Computed values

1. the gas-phase dissociative ionization e⁻ + RuO2F → RuOF⁺ + O + 2 e⁻: PBE0-D3(BJ)//ωB97X-D3(BJ) (remark: not checked against measurements) 0 K thermochemical threshold energy 13.77 eV
2. the gas-phase dissociative ionization e⁻ + GeFBr2 → GeBr2 + F⁺ + 2 e⁻: B2GP-PLYP-D3(BJ)//ωB97X-D3(BJ) (remark: not checked against measurements) 0 K thermochemical threshold energy 20.62 eV
3. gas-phase dissociative electron attachment e⁻ + PH2(SMe) → PH2 + SMe⁻: r²SCAN-D4//ωB97X-D3(BJ) (remark: not checked against measurements) 0 K thermochemical threshold energy 0.89 eV
4. gas-phase dissociative electron attachment e⁻ + nPrNH2 → C2H5 + CH2NH2⁻, parent molecule: propylamine: ωB97M-V//ωB97X-D3(BJ) (remark: not checked against measurements) 0 K thermochemical threshold energy 3.95 eV
5. dissociative electron capture by gaseous WOBr₂ to give WOBr + Br⁻: CCSD(T)//ωB97X-D3(BJ) (remark: not checked against measurements; some of this molecule's thresholds have a large triples correction; a ground state's spin is unsure) 0 K thermochemical threshold energy 0.71 eV
6. the gas-phase dissociative ionization e⁻ + TaO(OMe)2 → Ta(OMe)2 + O⁺ + 2 e⁻: B2GP-PLYP-D3(BJ)//ωB97X-D3(BJ) (remark: not checked against measurements; a ground state's spin is unsure) 0 K thermochemical threshold energy 21.44 eV
7. the gas-phase dissociative ionization e⁻ + Si(OSiH3) → Si + SiH3O⁺ (rearranged) + 2 e⁻: B2GP-PLYP-D3(BJ)//ωB97X-D3(BJ) (remark: not checked against measurements) 0 K thermochemical threshold energy 11.37 eV
8. fragmentation of an isolated Mn(CO)₃ molecule into Mn(CO)₂⁻ and CO upon electron attachment: r²SCAN-D4//ωB97X-D3(BJ) (remark: not checked against measurements; a ground state's spin is unsure) 0 K thermochemical threshold energy 0.44 eV
9. dissociative electron capture by gaseous AuBr₃ to give AuBr₂ + Br⁻: r²SCAN-D4//ωB97X-D3(BJ) (remark: not checked against measurements) 0 K thermochemical threshold energy -2.37 eV
10. gas-phase dissociative ionization e⁻ + Co(allyl)(CO) → Co(allyl)⁺ + CO + 2 e⁻: B2GP-PLYP-D3(BJ)//ωB97X-D3(BJ) (remark: not checked against measurements) 0 K thermochemical threshold energy 8.80 eV
11. the gas-phase dissociative electron attachment e⁻ + Ta(NEt)H3 → Ta(NEt)H2⁻ + H: ωB97M-V//ωB97X-D3(BJ) (remark: not checked against measurements; a ground state's spin is unsure) 0 K thermochemical threshold energy 2.60 eV
12. the gas-phase dissociative electron attachment e⁻ + TaCl4(OSiMe3) → TaCl3(OSiMe3) + Cl⁻: r²SCAN-D4//ωB97X-D3(BJ) (remark: not checked against measurements) 0 K thermochemical threshold energy 0.53 eV
13. the gas-phase dissociative ionization e⁻ + triaz → CH3CHNNNCH(CH3)2 + CH3⁺ + 2 e⁻, parent molecule: the neutral radical of the 1,3-diisopropyltriazenido ligand: B2GP-PLYP-D3(BJ)//ωB97X-D3(BJ) (remark: not checked against measurements) 0 K thermochemical threshold energy 10.75 eV
14. gas-phase electron-impact dissociative ionization MnCl(CO)₂ + e⁻ → Cl⁺ + Mn(CO)₂ + 2e⁻: B2GP-PLYP-D3(BJ)//ωB97X-D3(BJ) (remark: not checked against measurements; spin-contaminated) 0 K thermochemical threshold energy 16.75 eV
15. gas-phase dissociative ionization e⁻ + MgCp → Mg + Cp⁺ + 2 e⁻: B2GP-PLYP-D3(BJ)//ωB97X-D3(BJ) (remark: not checked against measurements) 0 K thermochemical threshold energy 10.18 eV
16. gas-phase dissociative ionization e⁻ + RuMeCl3 → RuCl3 + CH3⁺ + 2 e⁻: B2GP-PLYP-D3(BJ)//ωB97X-D3(BJ) (remark: not checked against measurements; a ground state's spin is unsure) 0 K thermochemical threshold energy 11.97 eV
17. the gas-phase dissociative electron attachment e⁻ + MgH(OH) → MgH⁻ + OH: ωB97M-V//ωB97X-D3(BJ) (remark: not checked against measurements) 0 K thermochemical threshold energy 3.94 eV
18. gas-phase dipolar dissociation e⁻ + CF₃CHFCHF₂ → CF₃CHF⁻ + CHF₂⁺ + e⁻, parent molecule: 1,1,1,2,3,3-hexafluoropropane: ωB97M-V//ωB97X-D3(BJ) (remark: not checked against measurements) 0 K thermochemical threshold energy 10.99 eV
19. the gas-phase dissociative ionization e⁻ + allyl → C2H3⁺ + CH2 + 2 e⁻, parent molecule: allyl radical: B2GP-PLYP-D3(BJ)//ωB97X-D3(BJ) (remark: not checked against measurements) 0 K thermochemical threshold energy 13.84 eV
20. gas-phase dissociative ionization e⁻ + SeH(SMe) → Se(SMe) + H⁺ + 2 e⁻: PBE0-D3(BJ)//ωB97X-D3(BJ) (remark: not checked against measurements) 0 K thermochemical threshold energy 16.29 eV
21. gas-phase ion-pair formation e⁻ + ZnEt2(OH2) → ZnEt(OH2)⁺ + C2H5⁻ + e⁻: r²SCAN-D4//ωB97X-D3(BJ) (remark: not checked against measurements) 0 K thermochemical threshold energy 8.63 eV
22. gas-phase dissociative electron attachment e⁻ + VMe2 → VMe⁻ + CH3: CCSD(T)//ωB97X-D3(BJ) (remark: not checked against measurements) 0 K thermochemical threshold energy 1.76 eV
23. the gas-phase dissociative ionization e⁻ + GeH(vinyl) → Ge(vinyl)⁺ + H + 2 e⁻: CCSD(T)//ωB97X-D3(BJ) (remark: not checked against measurements) 0 K thermochemical threshold energy 9.82 eV
24. gas-phase dissociative ionization e⁻ + GeCl3(OEt) → GeCl3⁺ + OEt + 2 e⁻: ωB97M-V//ωB97X-D3(BJ) (remark: not checked against measurements; a structure keeps a stray imaginary mode) 0 K thermochemical threshold energy 12.07 eV
25. the gas-phase ion-pair formation e⁻ + Si2HCl5 → SiCl3⁻ + SiHCl2⁺ + e⁻, parent molecule: pentachlorodisilane: r²SCAN-D4//ωB97X-D3(BJ) (remark: not checked against measurements) 0 K thermochemical threshold energy 8.22 eV
26. dissociative electron capture by gaseous NbO₂Br to give NbO₂ + Br⁻: CCSD(T)//ωB97X-D3(BJ) (remark: not checked against measurements; some of this molecule's thresholds have a large triples correction) 0 K thermochemical threshold energy 0.78 eV
27. gas-phase dissociative ionization e⁻ + norbornadiene → C7H7 (SMILES C1=CC2C=C[C]1C2) + H⁺ + 2 e⁻, parent molecule: bicyclo[2.2.1]hepta-2,5-diene: PBE0-D3(BJ)//ωB97X-D3(BJ) 0 K thermochemical threshold energy 18.13 eV
28. gas-phase dissociative ionization e⁻ + ZnEt(OSiH3) → ZnEt⁺ + SiH3O + 2 e⁻: CCSD(T)//ωB97X-D3(BJ) (remark: not checked against measurements) 0 K thermochemical threshold energy 11.80 eV
29. gas-phase dipolar dissociation e⁻ + Pt(CO)₂(NH₃) → Pt(CO)₂⁻ + NH₃⁺ + e⁻: r²SCAN-D4//ωB97X-D3(BJ) (remark: not checked against measurements) 0 K thermochemical threshold energy 9.33 eV
30. the gas-phase dissociative electron attachment e⁻ + ScH(vinyl)2 → Sc(vinyl)2⁻ (rearranged) + H: ωB97M-V//ωB97X-D3(BJ) (remark: not checked against measurements) 0 K thermochemical threshold energy 2.73 eV
31. gas-phase dissociative ionization e⁻ + SnMeI3 → SnI3 + CH3⁺ + 2 e⁻: r²SCAN-D4//ωB97X-D3(BJ) (remark: not checked against measurements) 0 K thermochemical threshold energy 12.46 eV
32. gas-phase electron-impact dissociative ionization GeCl₂(PH₃) + e⁻ → Cl⁺ + GeCl(PH₃) + 2e⁻: ωB97M-V//ωB97X-D3(BJ) (remark: not checked against measurements) 0 K thermochemical threshold energy 16.93 eV